formula	space group	case	method	surface energy [J/m²]
orthorhombic Zr₃GaO	Cmcm	(100) face, t_film = 5.2 Å	r2SCAN meta-GGA	1.90